DFT results

| Formula | System | Functional | Remark | Result |
|---|---|---|---|---|
| GaSb (F-43m) with Zn on 6.25% of the Ga sites (1.1×10²¹ cm⁻³) | periodic array of neutral dopants, at the undoped r2SCAN+rVV10 lattice, no spin-orbit coupling | r2SCAN | the same calculation in HSE06 missed its lab check | band-filling shift of the absorption edge for as many holes in the rigid bands of the dopant-free host 0.711 eV; optical effective mass of the undoped host at the same hole concentration in the rigid-band approximation 0.348 mₑ; unscreened free-carrier plasma energy from rigid emptying of the undoped host's valence bands to the same hole concentration 2.09 eV |
| GaSb (F-43m) with Ge on 1.56% of the Ga sites (2.7×10²⁰ cm⁻³) | periodic array of neutral dopants, at the undoped r2SCAN+rVV10 lattice, no spin-orbit coupling | TASK on r²SCAN geometries | the same calculation in HSE06 missed its lab check; the sampled k-points may miss some valleys | increase in the optical gap ΔEg,opt (undoped host, equal electron density in jellium) 0.459 eV; conductivity effective mass of the undoped host with an equal electron concentration in jellium 0.159 mₑ; intraband plasma frequency of the pure host at equal electron doping with a homogeneous neutralizing background 1.54 eV |
| Cd-site-doped CdTe (F-43m) with 9.0×10²⁰ Al atoms per cm³ (6.25% of that sublattice) | periodic array of neutral dopants, at the undoped r2SCAN+rVV10 lattice, no spin-orbit coupling | LAK on r²SCAN geometries | the same calculation in HSE06 missed its lab check; the sampled k-points may miss some valleys | increase in the optical gap ΔEg,opt (undoped host, equal electron density in jellium) 1.199 eV; conductivity effective mass of the undoped host with an equal electron concentration in jellium 0.363 mₑ; intraband plasma frequency of the pure host at equal electron doping with a homogeneous neutralizing background 1.85 eV |
| Br-doped ZnSe (F-43m, 6.25% of Se sites substituted, 1.4×10²¹ cm⁻³) | periodic array of neutral dopants, at the undoped r2SCAN lattice, no spin-orbit coupling | LAK on r²SCAN geometries | the same calculation in HSE06 missed its lab check; the sampled k-points may miss some valleys | increase in the optical gap ΔEg,opt (undoped host, equal electron density in jellium) 1.370 eV; conductivity effective mass of the undoped host with an equal electron concentration in jellium 0.412 mₑ; intraband plasma frequency of the pure host at equal electron doping with a homogeneous neutralizing background 2.14 eV |
| ZnSe (F-43m) with Al on 1.56% of the Zn sites (3.4×10²⁰ cm⁻³) | periodic array of neutral dopants, at the undoped r2SCAN lattice, no spin-orbit coupling | TASK on r²SCAN geometries | the same calculation in HSE06 missed its lab check | optical band gap widening of the undoped host with the same number of electrons in the rigid-band model 0.845 eV; optical effective mass for the same electron doping modeled by a rigid Fermi-level shift in the undoped host 0.321 mₑ; rigid-band unscreened plasma energy of the pristine host at equal electron density 1.22 eV |
| InSb (F-43m) with Te on 6.25% of the Sb sites (9.0×10²⁰ cm⁻³) | periodic array of neutral dopants, at the undoped r2SCAN+rVV10 lattice, no spin-orbit coupling | LAK on r²SCAN geometries | the same calculation in HSE06 missed its lab check; the sampled k-points may miss some valleys | increase in the optical gap ΔEg,opt (undoped host, equal electron density in jellium) 1.058 eV; conductivity effective mass of the undoped host with an equal electron concentration in jellium 0.209 mₑ; intraband plasma frequency of the pure host at equal electron doping with a homogeneous neutralizing background 2.44 eV |
| F-doped Zn2SnO4 (P4122), 3.12% F_O, 1.5×10²¹ cm⁻³ | periodic array of neutral dopants, site beside 3 Zn and 1 Sn, at the undoped r2SCAN lattice, site symmetry 1, no spin-orbit coupling | HSE06 on r²SCAN geometries | this method missed its lab check; another form is close in energy, and other methods may prefer it | optical band gap widening of the undoped host with the same number of electrons in the rigid-band model 1.384 eV; optical effective mass for the same electron doping modeled by a rigid Fermi-level shift in the undoped host 0.454 mₑ; rigid-band unscreened plasma energy of the pristine host at equal electron density 2.17 eV |
| GaSb (F-43m) with Ge on 6.25% of the Sb sites (1.1×10²¹ cm⁻³) | periodic array of neutral dopants, at the undoped r2SCAN+rVV10 lattice, no spin-orbit coupling | LAK on r²SCAN geometries | the same calculation in HSE06 missed its lab check | upward shift of the absorption onset energy 0.629 eV; m*h,opt 0.355 mₑ; ħω_p 2.07 eV |
| InGaZnO4:W (R3m) at a doping concentration of 4.9×10²⁰ cm⁻³ (4% of In replaced) | crystal with Ga and Zn in separate layers, periodic array of neutral dopants, at the undoped r2SCAN lattice, site symmetry 3m, no spin-orbit coupling | TASK on r²SCAN geometries | the same calculation in HSE06 missed its lab check; dopant states pin the Fermi level, so the carrier count is an estimate | optical band gap widening of the undoped host with the same number of electrons in the rigid-band model 0.358 eV; optical effective mass for the same electron doping modeled by a rigid Fermi-level shift in the undoped host 0.318 mₑ; rigid-band unscreened plasma energy of the pristine host at equal electron density 0.813 eV |
| Si-doped GaSb (F-43m, 6.25% of Ga sites substituted, 1.1×10²¹ cm⁻³) | periodic array of neutral dopants, at the undoped r2SCAN+rVV10 lattice, no spin-orbit coupling | r2SCAN | the same calculation in HSE06 missed its lab check; the sampled k-points may miss some valleys | increase in the optical gap ΔEg,opt (undoped host, equal electron density in jellium) 0.699 eV; conductivity effective mass of the undoped host with an equal electron concentration in jellium 0.204 mₑ; intraband plasma frequency of the pure host at equal electron doping with a homogeneous neutralizing background 2.73 eV |
| Ga-site-doped GaSb (F-43m) with 5.5×10²⁰ Zn atoms per cm³ (3.12% of that sublattice) | periodic array of neutral dopants, at the undoped r2SCAN+rVV10 lattice, no spin-orbit coupling | r2SCAN | the same calculation in HSE06 missed its lab check | upward shift of the absorption onset energy 0.484 eV; m*h,opt 0.321 mₑ; ħω_p 1.54 eV |
| Pmc2₁ MgZnO2 with an Al-for-Zn substitution level of 3.12% (6.6×10²⁰ cm⁻³) | ordered alloy, periodic array of neutral dopants, at the undoped r2SCAN lattice, no spin-orbit coupling | TASK on r²SCAN geometries | the same calculation in HSE06 missed its lab check | optical band gap widening of the undoped host with the same number of electrons in the rigid-band model 0.695 eV; optical effective mass for the same electron doping modeled by a rigid Fermi-level shift in the undoped host 0.459 mₑ; rigid-band unscreened plasma energy of the pristine host at equal electron density 1.41 eV |
| GaSb (F-43m) with Sn on 3.12% of the Sb sites (5.5×10²⁰ cm⁻³) | periodic array of neutral dopants, at the undoped r2SCAN+rVV10 lattice, no spin-orbit coupling | TASK on r²SCAN geometries | the same calculation in HSE06 missed its lab check | upward shift of the absorption onset energy 0.469 eV; m*h,opt 0.305 mₑ; ħω_p 1.58 eV |
| Sb-site-doped InSb (F-43m) with 2.3×10²⁰ C atoms per cm³ (1.56% of that sublattice) | periodic array of neutral dopants, at the undoped r2SCAN+rVV10 lattice, no spin-orbit coupling | TASK on r²SCAN geometries | the same calculation in HSE06 missed its lab check | band-filling shift of the absorption edge for as many holes in the rigid bands of the dopant-free host 0.271 eV; optical effective mass of the undoped host at the same hole concentration in the rigid-band approximation 0.352 mₑ; unscreened free-carrier plasma energy from rigid emptying of the undoped host's valence bands to the same hole concentration 0.939 eV |
| ZnSe (F-43m) with Li on 6.25% of the Zn sites (1.4×10²¹ cm⁻³) | periodic array of neutral dopants, at the undoped r2SCAN lattice, no spin-orbit coupling | TASK on r²SCAN geometries | the same calculation in HSE06 missed its lab check | band-filling shift of the absorption edge for as many holes in the rigid bands of the dopant-free host 0.425 eV; optical effective mass of the undoped host at the same hole concentration in the rigid-band approximation 0.716 mₑ; unscreened free-carrier plasma energy from rigid emptying of the undoped host's valence bands to the same hole concentration 1.63 eV |
| crystalline InGaZnO4 (R3m) at a substitutional V doping level of 1.4×10²¹/cm³ (Zn-site fraction 11.1%) | crystal with Ga and Zn in separate layers, periodic array of neutral dopants, at the undoped r2SCAN lattice, no spin-orbit coupling | r2SCAN | the same calculation in HSE06 missed its lab check | optical band gap widening of the undoped host with the same number of electrons in the rigid-band model 1.350 eV; optical effective mass for the same electron doping modeled by a rigid Fermi-level shift in the undoped host 0.467 mₑ; rigid-band unscreened plasma energy of the pristine host at equal electron density 2.01 eV |